According to r²SCAN+D3(BJ), a Sn-for-Sb substitution (10-fold site) in AuKRbSb (Amm2) (sublattice concentration 1/8) has a total magnetic moment per cell of 1 Bohr magnetons and a largest local magnetic moment (spin contribution) of 0.180 Bohr magnetons.

At the DFT (LDA) level, a neutral Pt vacancy in PtSr2H4 (I4/mmm) (35-atom supercell, referenced to the pure elements) (remark: doubtful: it includes the strain energy of another functional's geometry) shows a formation energy of 2.01 eV.

At the DFT-PBEsol level, RuNiCaGe2(100) (I-4m2) (8.0-Å-thick slab) shows a vacuum work function of 4.16 eV.

According to DFT-r2SCAN, MoZrTi2Se8 (C2/m) (remark: doubtful: differences from other cells or methods may come from unequal k-meshes, smearings or other settings) has a spin polarization near E_F of 49.83 %.

According to DFT (LDA), a neutral W self-interstitial in IrWNbO9 (P3) (36-atom supercell, referenced to the pure elements) (remark: doubtful: it includes the strain energy of another functional's geometry) has a formation energy of -6.79 eV.

According to DFT (LDA), a Cd-for-Mn substitution (site 1 of 2) in CrMn4Se8 (R-3m) (sublattice concentration 1/8) has an average DOS within approximately ±0.4 eV of the Fermi level of 0.705 states/eV per atom, a spin polarization near E_F of 10.42 %, a total magnetic moment per cell of 24.02 Bohr magnetons and a largest local magnetic moment (spin contribution) of 4.464 Bohr magnetons.

According to DFT-r2SCAN, a neutral Al-on-Mn antisite defect in Al8Mn4Sc (I4/mmm) (26-atom supercell, referenced to the pure elements) (remark: doubtful: a missing or small moment may come from starting with too little spin, or none) has a formation energy of 0.04 eV.

At the OFR2 level, Mo substituting for Ta in TaNi (P4/nmm) (1 in 16) (remark: doubtful: it includes the strain energy of another functional's geometry) shows a substitution energy E_sub of 0.72 eV.

At the HISS level, RuMo2V3 (P4/mmm) shows an average DOS within approximately ±0.4 eV of the Fermi level of 0.411 states/eV per atom.

At the MACE-MPA-0 (machine-learned potential) level, AlIn3N4(11-20) (R-3m) (6.4-Å-thick slab) shows an E_surf of 1.25 J/m2.

At the optB88-vdW level, a neutral Rh vacancy in Rh6In3B2Sn2 (P-62m) (supercell of 26 atoms) shows an average DOS within approximately ±0.4 eV of the Fermi level of 0.372 states/eV per atom.

According to DFT-HSE06, In2ScN3 (Immm) has a calculated E_g of 1.91 eV.

According to DFT-HSE06, Pb6STe4Se (Cm) (remark: doubtful: the cells may differ in a second way, such as a distortion that only some of them made, so their differences needn't come from the stated change) has a V/N of 32.3 A^3/atom.

At the DFT-r2SCAN level, a neutral Sn self-interstitial in SnGaNi (F-43m) (supercell of 24 atoms) shows a largest atomic shift in the host crystal of 2.946 angstrom.

According to DFT-HSE06, AmI2(001) (P2_1/c) (11.4-Å-thick slab) has a calculated E_g of 2.33 eV.

According to DFT-r2SCAN, a Fe-for-vanadium substitution in B2 RuV (25% Fe substitution) has a cell length a of 2.987 angstrom, a ⟨d_NN⟩ (dopant site, 8-fold coordination) of 2.587 angstrom and a change in cell volume per atom of 0.100 %.

At the AM05 level, a neutral Ni-on-Ge antisite defect in Sn2NiSrGe (I4mm) (supercell of 25 atoms) shows an average DOS within approximately ±0.4 eV of the Fermi level of 0.436 states/eV per atom.

At the PET-OMat-S (machine-learned potential) level, GaInPd2Ca (P4/nmm) shows a modulus of rigidity (Hill average) of 17.08 GPa, a Young's modulus (Voigt–Reuss–Hill average) of 47.63 GPa, a stiffness matrix element C11 of 90.39 GPa, a stiffness matrix element C12 of 55.57 GPa, a stiffness matrix element C13 of 72.76 GPa and a stiffness matrix element C33 of 111.7 GPa.

According to DFT-HSE06, an Au-for-Pt substitution in L12 Ni3Pt (Pm-3m) (sublattice concentration 1/8) (remark: doubtful: it includes the strain energy of another functional's geometry) has a substitution energy E_sub of -1.62 eV.

According to DFT-PBEsol, PdPt3 (P6_3/mmc) (remark: without LO-TO splitting) has a highest phonon wavenumber at q = 0 (without LO–TO splitting) of 213 cm^-1.

At the PBEsol+SOC level, a neutral Ce vacancy in ceria (CeO2) (Fm-3m) (supercell of 48 atoms) shows a total magnetic moment per cell of 3.941 Bohr magnetons, a largest local magnetic moment (spin contribution) of 0.312 Bohr magnetons and a maximum absolute local orbital moment of 0.006 Bohr magnetons.

At the DFT-PBEsol level, the (001) surface of Ca2Ir2GaAl (C2/c) (8.3 Å film) shows an average DOS within approximately ±0.2 eV of the Fermi level of 0.538 states/eV per atom.

At the WC level, Ba substituting for Ca in SrCaAuN (P21/m) (1 in 8) (remark: doubtful: it includes the strain energy of another functional's geometry) shows a substitution energy E_sub of 1.16 eV.

According to DFT-PBEsol, SnIn2PdPt2Y3(010) (Amm2) (6.6-Å-thick slab) has a vacuum work function of 3.48 eV.